| formula | theory | remark | log10 of the desorption rate constant in s⁻¹ (200 °C) | log10 of the desorption rate constant in s⁻¹ (300 °C) | log10 of the desorption rate constant in s⁻¹ (400 °C) |
|---|---|---|---|---|---|
| CH$_{4}$ adsorbed on the Si-terminated C54 TiSi$_{2}$(111) surface | detailed balance with unit sticking on r²SCAN+rVV10//rev-vdW-DF2 | the same calculation in rev-vdW-DF2 missed its lab check on binding energies | 11.3 | 11.4 | 11.4 |